First-principles data

When the Ge_Si–Ge_Si pair in β-silicon nitride in No. 176 (spin state with total moment 1 μB for defect charge -1 and 0 μB for defect charge -2, metastable form of the defect at charge -1) is calculated with DD-r²SCAN (remark: it has rearranged away from the named sites; one charge is never the lowest (negative U)), the trap level Et − Ev (1-/2-) is 3.87 eV and the trap depth Ec − Et (1-/2-) is 3.08 eV.
When Rh on Al's site in Ga3AlP4 in P-43m (an ordered alloy) is calculated with DD-RSH-CAM (remark: less sure for a partly filled d or f shell; a charge may not be stable), the trap level Et − Ev (1-/2-) is 2.16 eV and the trap depth Ec − Et (1-/2-) is 0.21 eV.
We ran HSE06 hybrid DFT on the point defect Co_Zr in HZO in No. 2 (ordered phase of the alloy) (remark: less sure for a partly filled d or f shell; the host's gap may be too narrow; this method missed its lab check) and found that its trap level Et − Ev (1-/2-) is 2.11 eV and its trap depth Ec − Et (1-/2-) is 3.34 eV.
We ran dielectric-dependent range-separated hybrid r²SCAN on Ge_ad on free-standing ML 2H-MoSe₂ (remark: such values missed their lab check) and found that its trap level Et − Ev (2+/1+) is 0.43 eV, its trap depth Ec − Et (2+/1+) is 2.00 eV, its position of the +2/+1 defect transition level relative to E_vac is -5.55 eV, its trap level Et − Ev (1+/0) is 1.04 eV, its trap depth Ec − Et (1+/0) is 1.40 eV and its position of the +1/0 defect transition level relative to E_vac is -4.95 eV.